Calculated properties

## BaAg2SnS2Se2 (C2, monoclinic)
r2SCAN+SOC results
remark: doubtful: it includes the strain energy of another functional's geometry
energy of formation: -0.90 eV/atom

## sodium gold selenide NaAuSe2 (P2_1/c, monoclinic)
r2SCAN+SOC results
remark: doubtful: it includes the strain energy of another functional's geometry
energy of formation: -0.62 eV/atom

## CdAl4SbAs3Se (Pm)
MACE-MPA-0 (machine-learned potential) results
energy of formation: -0.43 eV/atom

## Ti8V4Pd3Au intermetallic (Cm, monoclinic)
PET-OMAD-S (machine-learned potential) results
energy of formation: -0.30 eV/atom

## ordered GeS0.25Se0.5Te0.25 (Pm, monoclinic), two-dimensional crystal, 1-layer
r2SCAN+rVV10 results
energy of formation: -0.05 eV/atom

## Ti3Re8Al intermetallic (P3m1, trigonal)
OFR2 results
remark: doubtful: it includes the strain energy of another functional's geometry
energy of formation: -0.16 eV/atom

## YPd3Ga4 intermetallic (P4/mmm, tetragonal)
PET-MAD-S 1.6 (machine-learned potential) results
energy of formation: -0.64 eV/atom

## Cu3S2Cl2 (I2_13, cubic)
PBEsol results
energy of formation: -0.23 eV/atom

## ordered BaSe0.5Te0.5 (Pmmn, orthorhombic)
HSE06 results
energy of formation: -2.16 eV/atom

## Al2GeSe (I-42d, tetragonal)
LDA results
remark: doubtful: it includes the strain energy of another functional's geometry
energy of formation: -0.34 eV/atom

## ordered MgSi0.25Ge0.75P0.5As1.5 (P1, triclinic)
PET-OMAD-S (machine-learned potential) results
energy of formation: -0.26 eV/atom

## Pt4Pd5Zn (Pmmm)
PET-MAD-S 1.6 (machine-learned potential) results
energy of formation: -0.16 eV/atom

## ZrNbGa (P4/nmm)
r2SCAN+D3(BJ)-ATM results
energy of formation: -0.51 eV/atom

## Sc6SnGeN (F-43m, cubic)
PBEsol results
energy of formation: -0.91 eV/atom

## MnCo2Pt5 intermetallic (Fmm2, orthorhombic)
r2SCAN results
energy of formation: -0.27 eV/atom

## nadorite (PbSbO2Cl)
PBEsol results
energy of formation: -1.35 eV/atom

## Ba2GaAsP (Pmmn, orthorhombic)
PBEsol results
energy of formation: -0.89 eV/atom

## ordered TiSi1.5Ge0.5 (C2, monoclinic)
PBEsol results
energy of formation: -0.61 eV/atom

## Ta5Mo4 intermetallic (I4/mmm, tetragonal)
MACE-MPA-0 (machine-learned potential) results
energy of formation: -0.16 eV/atom

## lanthanum bismuth sulfide La3Bi2S (P-3m1, trigonal)
LDA results
remark: doubtful: it includes the strain energy of another functional's geometry
energy of formation: -1.42 eV/atom

## strontium lead vanadium oxide SrPb3V2O8 (Amm2, orthorhombic)
r2SCAN results
energy of formation: -2.14 eV/atom

## Y4AlSe2 (Cmcm)
optPBE-vdW results
remark: doubtful: it includes the strain energy of another functional's geometry
energy of formation: -1.17 eV/atom

## MgCd4Se2Te3 (Cm)
PBEsol+D3(BJ) results
remark: doubtful: it includes the strain energy of another functional's geometry
energy of formation: -0.41 eV/atom

## manganese antimonide MnSb2 (Pa-3, cubic)
SevenNet-0 (machine-learned potential) results
energy of formation: 0.00 eV/atom